DFT results

rhombohedral U2SeS3 (R-3m) by r2SCAN+rVV10 => first-neighbor distance r(U–S) 2.69 angstrom, first-neighbor distance r(U–Se) 2.85 angstrom
monoclinic RbCa2NpBr8 (P2/m) by r2SCAN+U => first-neighbor distance r(Ca–Br) 2.87 angstrom, first-neighbor distance r(Np–Br) 2.89 angstrom, first-neighbor distance r(Rb–Br) 3.26 angstrom
monoclinic Cs3K2NpO6 (C2/m) by r²SCAN => first-neighbor distance r(Np–O) 2.03 angstrom, first-neighbor distance r(K–O) 2.77 angstrom, first-neighbor distance r(Cs–O) 2.92 angstrom
rhombohedral EuHfAs2 (R-3m) by r²SCAN => first-neighbor distance r(Hf–As) 2.74 angstrom, first-neighbor distance r(Eu–As) 2.99 angstrom